Calculated properties

According to r2SCAN, Rh4As3 [Pnma] has a formation energy of -0.53 eV/atom. At the r2SCAN level, Hf7VPd8InSn7 [F-43m, No. 216] shows a formation energy of -0.66 eV/atom.